First-principles data

C15 ZrV₂, point defect Ta_V, sublattice concentration 1/16 by PBE (remark: doubtful) → mean density of states in a window of roughly ±0.4 eV centred on E_F 1.798 states/eV per atom
Ge₇C in P4̄3m, No. 215, neutral point defect Cuᵢ, supercell of 32 atoms by GFN1-xTB (tight binding) → mean density of states in a window of roughly ±0.4 eV centred on E_F 0.167 states/eV per atom
CuSnO₂, 2D slab by PBE+D3 → mean density of states in a window of roughly ±0.4 eV centred on E_F 0.330 states/eV per atom, spin polarization around the Fermi energy -2.77 %, maximum atom-resolved spin moment 0.442 Bohr magnetons
PtPd₂Ni₃Si₃ in Amm2, No. 38, neutral point defect Pt_Si (next to 6 Ni, 2 Pd and 1 Pt), supercell of 36 atoms by r2SCAN → mean density of states in a window of roughly ±0.4 eV centred on E_F 0.368 states/eV per atom
Ta₆AlSiC₄ in P6̄m2, No. 187, neutral point defect V_Ta (site 2 of 3), supercell of 48 atoms by PBEsol → mean density of states in a window of roughly ±0.4 eV centred on E_F 0.329 states/eV per atom
Si₆CGe₅ in P3m1, No. 156, point defect Sb_Ge (site 1 of 5), sublattice concentration 1/15 by PBEsol → mean density of states in a window of roughly ±0.4 eV centred on E_F 0.117 states/eV per atom
NbRh in P4/mmm by PBEsol → mean density of states in a window of roughly ±0.4 eV centred on E_F 0.856 states/eV per atom
PtBi2 in P31m by PBE → mean density of states in a window of roughly ±0.4 eV centred on E_F 0.424 states/eV per atom